rocksalt MgO with 2 Mg replaced by Be in a supercell of 16 formula units (one special quasirandom structure, (001) film biaxially strained by +2%, space group P1, pseudocubic a ≤ b) was studied in PBEsol on r2SCAN+rVV10 geometries (remark: not checked against measurements), where its mean Born effective charge Z*aa of O equals -1.97 e, its mean Born charge of oxygen in the b direction equals -1.97 e and its site-averaged BEC of O along c equals -1.95 e.